Calculated properties

r2SCAN+rVV10 run on Hf(NMe2)4 adsorbed on bare InP(110), adsorbed without dissociation, 0.68/nm² finished: shortest bond from adsorbate Hf to surface P = 2.84 Å, shortest bond from adsorbate N to surface In = 2.29 Å, largest change in Hf-N bond length on adsorption = 0.160 Å, largest change in C-N bond length on adsorption = 0.028 Å